compound & symmetry & system & functional & remark & surface energy [J/m2] & experiment \\
\hline
Ba2ZnIn & Fm-3m & (110) surface, 11.6 Å film & PET-MAD-S 1.6 (machine-learned potential) & - & 0.44 & - \\
Pd2PtSn3Y3(10-10) surface & P-62m, No. 189 & 12.9 Å slab & HSE06 & doubtful: it includes the strain energy of another functional's geometry & 1.34 & - \\
LaO4Ta(0 0 1) surface & I41/a, No. 88 & 5.7 Å slab & PBEsol & - & 0.72 & - \\
Ni2YZn(0 0 1) surface & Pmma, No. 51 & 6.5 Å slab & SG4 & doubtful: it includes the strain energy of another functional's geometry & 1.08 & - \\
K2PdTe2(1 0 0) surface & Immm, No. 71 & 6.0 Å slab & PET-OMat-S (machine-learned potential) & - & 0.47 & - \\
BCa2FN2(0 0 1) surface & Pnma, No. 62 & 14.9 Å slab & r2SCAN+D4 & - & 1.03 & - \\
CoP2U(1 0 0) surface & P4/nmm, No. 129 & 5.5 Å slab & BEEF-vdW & doubtful: it includes the strain energy of another functional's geometry & 1.61 & - \\
B1 CdO(0 0 1) surface & - & 16.5 Å slab & SOGGA & - & 0.70 & CdO (Fm-3m): mean surface energy 0.5 J/m² (rough surface enthalpy from heat of dissolution of powder, heat of solution calorimetry) \\